Simulation summary

| Compound | Space group | Theory | Electron mean free path λ (300 K) [nm] |
|---|---|---|---|
| hexagonal BaPtC3 (barium platinum carbide) | P6/mmm, hexagonal | phonons alone in PBEsol, at 300 K | 32.7 |
| tetragonal ZrIn3 intermetallic | I4/mmm, tetragonal | phonons alone in PBEsol, at 300 K | 13.8 |
| antiperovskite Sc3SnC | - | phonons alone in PBEsol, at 300 K | 8.6 |
| cubic CaCd3 intermetallic | Pm-3m, cubic | phonons alone in PBEsol, at 300 K | 5.8 |
| trigonal WRe4N (tungsten rhenium nitride) | P3m1, trigonal | phonons alone in PBEsol, at 300 K | 3.7 |
| orthorhombic NaLiNiH4 (sodium lithium nickel hydride) | Pmmm, orthorhombic | phonons alone in PBEsol, at 300 K | 40.0 |
| trigonal Ta3W2Ir intermetallic | P-3m1, trigonal | phonons alone in PBEsol, at 300 K | 14.4 |
| tetragonal YMgGa intermetallic | P4/nmm, tetragonal | phonons alone in PBEsol, at 300 K | 5.1 |
| Y2PBr2 | P-3m1 | phonons alone in PBEsol, at 300 K | 10.9 |
| B2 HfOs | - | phonons alone in r2SCAN, at 300 K | 81.7 |
| orthorhombic HfSbTe | Immm, orthorhombic | phonons alone in r2SCAN, at 300 K | 16.6 |
| cubic LiPdBi intermetallic | F-43m, cubic | phonons alone in PBEsol, at 300 K | 7.4 |
| rhombohedral Ni3InPbS2 (nickel indium lead sulfide) | R-3m, rhombohedral | phonons alone in PBEsol, at 300 K | 5.6 |
| hexagonal ordered Hf2Te0.5Se0.5 | P-6m2, hexagonal | phonons alone in PBEsol, at 300 K | 6.9 |
| tetragonal CaRhGeH | P4/nmm, tetragonal | phonons alone in PBEsol, at 300 K | 13.3 |
| NaC3 | P-3m1 | phonons alone in PBEsol, at 300 K | 16.1 |
| orthorhombic LuGaC (lutetium gallium carbide) | Cmcm, orthorhombic | phonons alone in PBEsol, at 300 K | 21.2 |
| YAlSi | Cmcm | phonons alone in PBEsol, at 300 K | 12.5 |
| rhombohedral Zr4C3Se | R-3m, rhombohedral | phonons alone in PBEsol, at 300 K | 11.8 |
| cubic Hf2TcIr intermetallic | Fm-3m, cubic | phonons alone in r2SCAN, at 300 K | 55.0 |
| orthorhombic HfTiMoB2 (hafnium titanium molybdenum boride) | Amm2, orthorhombic | phonons alone in PBEsol, at 300 K | 5.5 |
| rock-salt ScSe | - | phonons alone in PBEsol, at 300 K | 2.3 |
| tetragonal Zr2GeSiTe2 | P-4m2, tetragonal | phonons alone in PBEsol, at 300 K | 28.3 |
| LuPd2Sn | Fm-3m | phonons alone in r2SCAN, at 300 K | 4.3 |